Calculated properties

[PET-OMat-S (machine-learned potential)] tetragonal BaZnSe2 in No. 84: bulk elastic modulus = 23 GPa
[DFT-r2SCAN] L12 MnPt3, Si_Mn, 1 in 8: unit cell dimension a = 3.905 angstrom, average distance from the dopant site to its 12 nearest neighbors = 2.742 angstrom, per-atom volume change ΔV/V0 = -0.244 %
[HISS] tetragonal FeCo5Pt6 in No. 123 (remark: doubtful: the cell isn't fully relaxed): N(E) within ~0.4 eV of EF = 0.373 states/eV per atom, spin polarisation in the vicinity of the Fermi level = -54.65 %, maximum local spin moment = 3.538 μB
[DFT-PBEsol] orthorhombic CaAgAsO4 in No. 63, neutral As_Ag, 28-atom cell: calculated electronic gap between occupied and empty levels = 0.416 eV
[DFT-HSE06] tetragonal PtAgCu2 in No. 123: N(E) within ~0.2 eV of EF = 0.249 states/eV per atom, avg. Fermi velocity vF = 11.29 10⁵ m/s
[DFT-HSE06] tetragonal AgZnPS4 in No. 82: ΔHf = -0.46 eV per atom
[DFT (LDA)] trigonal IrPd2Te6 in No. 162, (10-10)-oriented surface, 12.3 Å film (remark: doubtful: it includes the strain energy of another functional's geometry): E_surf = 0.87 J m-2
[DFT-HSE06] Rb2VF2Br4 in I4/mmm: ΔHf = -2.07 eV per atom
[DFT-HSE06] MgSiSbAs in I212121: calculated band-gap energy = 1.27 eV
[r2SCAN+D3(BJ)-ATM] Mg3La4Y in P4/mmm, Sr substituting for Y, 1 in 4: N(E) within ~0.4 eV of EF = 1.122 states/eV per atom
[DFT-HSE06] Ca2PtSi in R3m, Ir substituting for Pt, 1 in 7: N(E) within ~0.4 eV of EF = 0.526 states/eV per atom
[DFT-PBEsol] orthorhombic TiPdP in No. 62: ΔHf = -1.03 eV per atom
[DFT-r2SCAN] tetragonal Zr3Ir in No. 121, (100)-oriented surface, 13.3 Å film: E_surf = 1.99 J m-2
[DFT-PBEsol] MnO2 in I4/m, (110) surface, 20.6 Å film (remark: not the ground state): net magnetic moment μ = 1.00 μB per atom
[DFT-r2SCAN] monoclinic YSeO3F in No. 11, (010)-oriented surface, 14.0 Å film: ionization energy = 6.94 eV
[PET-OMat-S (machine-learned potential)] orthorhombic Cu2CdSiS2Te2 in No. 42: minimum optical phonon frequency ω_min at the Γ point (imaginary modes negative) = 36.04 1/cm
[DFT-PBEsol] orthorhombic Ag2GeSTe2 in No. 36, (010)-oriented surface, 10.9 Å film: E_surf = 0.23 J m-2
[DFT-HSE06] BaSr3Cu2 in C2/m, (110) surface, 12.5 Å film (remark: doubtful: it includes the strain energy of another functional's geometry): E_surf = 0.50 J m-2
[PBEsol+U] spinel magnesium orthosilicate, Mo_Mg, 1 in 16: total magnetic moment per cell = 1.999 μB, maximum local spin moment = 1.757 μB
[DFT-HSE06] tetragonal TiTa2Mo5 in No. 139, neutral v_Mo (next to 8 Mo), 32-atom cell: N(E) within ~0.4 eV of EF = 0.715 states/eV per atom
[SevenNet-l3i5 (machine-learned potential)] tetragonal YTi2Ir2 in No. 139, (100)-oriented surface, 4.2 Å film: E_surf = 1.27 J m-2
[vdW-DF3-opt2] tetragonal GaSb (gallium antimonide) in No. 119, (100)-oriented surface, 10.9 Å film (remark: doubtful: it includes the strain energy of another functional's geometry): E_surf = 0.44 J m-2
[PET-OMat-S (machine-learned potential)] monoclinic Ta6W5Al in No. 12, Cr_W (site 3 of 3), 1 in 10: substitution energy = 0.38 eV
[DFT-PBEsol] monoclinic Y4GaTeSe2 in No. 10, neutral v_Se (site 2 of 2), 32-atom cell: N(E) within ~0.4 eV of EF = 0.447 states/eV per atom
[PET-OMat-S (machine-learned potential)] monoclinic W4B3 in No. 12: volume = 11.7 Å³ per atom
[DFT-r2SCAN] tetragonal BaIrSnGe in No. 129, Rh_Ir, 1 in 8: N(E) within ~0.4 eV of EF = 0.385 states/eV per atom
[DFT-r2SCAN] tetragonal Y2Mn3FeSi4 in No. 115, Ni_Fe, 1 in 4: substitution energy = -0.63 eV
[DFT-HSE06] hexagonal Mn4ZnGaC2 in No. 187, neutral v_Ga, 32-atom cell, from the pure elements (remark: doubtful: it includes the strain energy of another functional's geometry): formation energy = 1.66 eV
[DFT (LDA)] orthorhombic Ba5Ge2Bi in No. 69, Si_Ge, 1 in 8: N(E) within ~0.4 eV of EF = 0.487 states/eV per atom
[DFT-PBEsol] rhombohedral IrPt3Sb8 in No. 148, Bi_Sb (next to 3 Pt and 1 Sb), 6.25% Bi: N(E) within ~0.4 eV of EF = 0.390 states/eV per atom
[DFT-r2SCAN] tetragonal Hf5RhSb2 in No. 140, (101)-oriented surface, 4.9 Å film: work function φ = 4.08 eV
[rVV10+SOC] orthorhombic K2TlCl3 in No. 71: ΔHf = -1.81 eV per atom